Simulation summary

r2SCAN+SOC gives Cl5CsSrZn (space group C2/c) a VB spin splitting of 0.00 meV, a valence-band spin-splitting constant of 0.00 eV Å, a conduction-electron spin splitting of 0.00 meV and a conduction band spin splitting parameter α_c of 0.00 eV Å.